BaLa$_2$S$_5$Zn (I4/mcm), substitutional Hf on the La site (Hf$_{\mathrm{La}}$), on 1 of 8 sublattice sites
functional: vdW-DF2
remark: doubtful: the moment doesn't fit the electron count, so bands are partly filled on this k-mesh
total magnetization of the cell: 0.766 Bohr magnetons
maximum atom-resolved spin moment: 0.282 Bohr magnetons

K2TlCl3 (Immm)
functional: r2SCAN+SOC
average volume per atom: 32 Å^3/atom

Bi$_2$I$_2$STe, neutral antisite S on the Te sublattice (S$_{\mathrm{Te}}$) in a sheet, simulation box of 36 atoms
functional: HSE06
remark: doubtful
electron affinity (EA): 4.6 eV

Nb$_4$Si$_5$Ta$_2$ (C2/c), substitutional Zr on the Ta site (Zr$_{\mathrm{Ta}}$), on 1 of 8 sublattice sites
functional: r2SCAN
density of states within about 0.4 eV of the Fermi energy: 0.468 states/eV per atom